compound & symmetry & case & functional & remark & result \\
\hline
A7 Sb & - & - & PBE & doubtful & density of states within about 0.4 eV of the Fermi energy 0.161 states/eV per atom \\
trigonal TiTa$_3$Co$_8$ & P3m1, #156 & +1.5% [0001] uniaxial strain & rSCAN & - & density of states within about 0.4 eV of the Fermi energy 1.329 states/eV per atom \\
cubic CuIn$_5$O$_8$ & F$\bar{4}$3m, #216 & uniaxial [001] strain of +1.5%, laterally clamped & PBEsol & - & density of states within about 0.4 eV of the Fermi energy 0.220 states/eV per atom \\
TiMo2NbS8 & P3m1 & +1% biaxial strain in the (0001) plane & GFN1-xTB (tight binding) & - & density of states within about 0.4 eV of the Fermi energy 0.447 states/eV per atom; strain-induced change in total energy 2.006 meV atom⁻¹; mean in-plane stress σ$_∥$ (positive = tensile) 1.679 GPa \\